Crystal & System & Method & Remark & Result \\
\hline
low-density amorphous InGaZnO$_{4}$ (5.24 g/cm³) & O atom (neighbours Ga at 1.87 Å (which has 4 O), Ga at 1.89 Å (4 O), Zn at 1.96 Å (4 O)), pristine structure from quench run 2, 1 eV line broadening, absolute energy scale set by the measured peak of ZnO & r²SCAN with a full core hole & such values missed their lab check; a learned potential made the glass & O K-edge XANES onset energy at σ = 0.25 Mb 532.55 eV; absorption-weighted mean photon energy ⟨E⟩ at the O K edge from 528 to 548 eV 539.05 eV; O K-edge XANES peak energy (peak 1 of 3) 534.4 eV; energy of the 2nd of 3 maxima in the oxygen K-edge X-ray absorption spectrum 539.6 eV; energy position of peak 3 of 3 in the O K-edge absorption spectrum 542.2 eV \\
reduced-density amorphous SiO$_{2}$ & one CH4 molecule, lowest-energy site in one cell, centered 3.2 Å from the nearest atom of the pristine glass, shortest contact H–O 2.68 Å & rev-vdW-DF2 on r²SCAN+rVV10 geometries & not checked against measurements; the glass is a bond-switching model & solution energy (relative to the free gas, negative if bound) -0.27 eV \\